Formula & System & Theory & Remark & Result \\
\hline
activated complex of the bimolecular gas-phase abstraction in which TaCl5 and GeH3 react to form TaCl4 and GeH3Cl & doublet path & ωB97X-D3(BJ) & - & magnitude of ν_imag 41 1/cm; r_Ta–Ge (extra reactant–reactant bond) 2.85 Å; Ta-Ge Mayer bond order (extra bond between the reactants) 0.51; total Hirshfeld charge of the reactant 1 fragment -0.13 e; fragment spin population of reactant 1 0.55 \\
activated complex of the bimolecular gas-phase abstraction in which SnCl4 and GeH3 react to form SnCl3 and GeH3Cl & doublet path & ωB97X-D3(BJ) & - & magnitude of ν_imag 284 1/cm; r_Sn–Ge (extra reactant–reactant bond) 5.08 Å; Sn-Ge Mayer bond order (extra bond between the reactants) 0.12; total Hirshfeld charge of the reactant 1 fragment -0.10 e; fragment spin population of reactant 1 0.38 \\
transition state of the gas-phase abstraction Rh(C2H4)2(acac) + Br → Rh(CH3C(O)CHC(CH2)O)(C2H4)2 + HBr & doublet path; acac: acetylacetonate & ωB97X-D3(BJ) & - & magnitude of ν_imag 666 1/cm; total Hirshfeld charge of the reactant 1 fragment 0.18 e; fragment spin population of reactant 1 0.72 \\
the transition state in the aqueous cleavage of the Ti-N bond of Ti(NH2)3-NHTi(NH2)3 (a cluster model of a nitrogen-rich nitride of Ti) by OH⁻ & 3 further explicit waters, etchant at 1 mol/L, hydrolysis; at this point: Ti-N breaks & B3LYP-D4/C-PCM & - & magnitude of the imaginary frequency ν‡ 124 1/cm \\
WO2(CH3O)Cl + CH3OH → WO2(CH3O)2 + HCl protolysis transition state in the gas phase & singlet path & ωB97X-D3(BJ) & - & magnitude of ν_imag 589 1/cm; total Hirshfeld charge of the reactant 1 fragment -0.11 e \\
the transition state of the gas-phase ligand exchange Ta(N(CH3)2)5 + Si2H6 → TaH(N(CH3)2)4 + CH3N(CH3)SiH2SiH3 & singlet path & ωB97X-D3(BJ) & - & magnitude of ν_imag 91 1/cm; r_Ta–Si (extra reactant–reactant bond) 3.03 Å; Ta-Si Mayer bond order (extra bond between the reactants) 0.18; total Hirshfeld charge of the reactant 1 fragment 0.20 e \\
the transition state of the gas-phase abstraction Ni(Me-amd)2 + H → Ni(CH3NC(CH3)NCH2)(Me-amd) + H2 & doublet path; Me-amd: N,N'-dimethylacetamidinate & ωB97X-D3(BJ) & spin-contaminated & magnitude of ν_imag 899 1/cm; r_Ni–H (extra reactant–reactant bond) 1.54 Å; Ni-H Mayer bond order (extra bond between the reactants) 0.48; total Hirshfeld charge of the reactant 1 fragment -0.02 e; fragment spin population of reactant 1 0.98 \\
transition state of the gas-phase oxidative addition Ru(Me-amd)2(CO) + HI → RuH(Me-amd)2I(CO) & singlet path, step 2 of 2; Me-amd: N,N'-dimethylacetamidinate & ωB97X-D3(BJ) & - & magnitude of ν_imag 311 1/cm; r_C–H (extra reactant–reactant bond) 1.73 Å; C-H Mayer bond order (extra bond between the reactants) 0.17; total Hirshfeld charge of the reactant 1 fragment 0.19 e \\
the transition state of the gas-phase protolysis RuCl3F + HF → RuCl2F2 + HCl & quintet path & ωB97X-D3(BJ) & - & magnitude of ν_imag 698 1/cm; total Hirshfeld charge of the reactant 1 fragment 0.07 e; fragment spin population of reactant 1 3.94 \\
transition state of the gas-phase ligand exchange Cu(acac)2 + SiCl4 → Cu(acac)Cl + SiCl3OC(CH3)(CHC(CH3)(O)) & doublet path, step 2 of 2; acac: acetylacetonate & ωB97X-D3(BJ) & - & magnitude of ν_imag 76 1/cm; total Hirshfeld charge of the reactant 1 fragment 0.31 e; fragment spin population of reactant 1 0.91 \\
gas-phase protolysis transition state [Al(CH3)2Cl···(CH3)3CNH2]‡ leading to Al((CH3)3CNH)(CH3)Cl + CH4 & singlet path & ωB97X-D3(BJ) & - & magnitude of ν_imag 1528 1/cm; r_Al–H (extra reactant–reactant bond) 1.79 Å; Al-H Mayer bond order (extra bond between the reactants) 0.18; total Hirshfeld charge of the reactant 1 fragment -0.07 e \\
the transition state of the gas-phase protolysis VCl4 + (CH3)2NNH2 → V(CH3N(CH3)NH)Cl3 + HCl & doublet path & ωB97X-D3(BJ) & - & magnitude of ν_imag 876 1/cm; total Hirshfeld charge of the reactant 1 fragment -0.41 e; fragment spin population of reactant 1 1.03 \\